Simulation summary

Compound; Symmetry; System; Theory; Remark; Result
monoclinic Ni3Pd3Co4; Cm; Fe(Ni) (next to 5 Co, 4 Ni and 3 Pd), 1 in 9; r2SCAN; -; substitution energy -0.36 eV
Ta2Ru; P4/mmm; (110) surface, 6.7 Å film; r2SCAN+D3(BJ); doubtful; DOS within ~0.2 eV of EF 0.924 states/eV per atom
trigonal FeSrO6I; P312; (11-20) slab, 7.8 Å film; HISS; not the ground state; highest spin magnetic moment among all atomic sites 3.061 μ_B
Ag2ClBr; Fmm2; -; HSE06; -; heat of formation -0.56 eV atom⁻¹
orthorhombic NiCeSi4; Cmcm; -; r2SCAN; -; computed bandgap 0.00 eV
tetragonal CoFe4Zr5; P4/mmm; (1 0 1) slab, 9.2 Å film; HSE06; -; computed bandgap 0.00 eV
hexagonal Pt2B; P63/mmc; In(Pt), 1 in 16; r2SCAN; -; "lattice parameter along the a axis 2.979 Å; lattice constant c 10.24 Å; average distance from the impurity site to the 3 nearest atoms 2.606 Å; volume change per atom 2.594 %"
tetragonal PdIr6Cr; P4/mmm; -; PBEsol; -; volume per atom 13.8 Å^3/atom
rhombohedral ordered Si0.5Ge0.5; R3; neutral Ge(Si) (next to 4 Ge), 32-atom cell; r2SCAN; -; computed electronic gap between occupied and empty levels 0.000 eV
orthorhombic AlCuNi; Cmcm; -; LDA; doubtful: it includes the strain energy of another functional's geometry; heat of formation -0.43 eV atom⁻¹
hexagonal Bi2SnZr6; P-62m; (10-10) slab, 13.3 Å film; PBEsol; -; computed bandgap 0.00 eV
monoclinic Bi2PdLa; C2/m; neutral La(i), 32-atom cell; PBEsol; -; DOS within ~0.4 eV of EF 0.504 states/eV per atom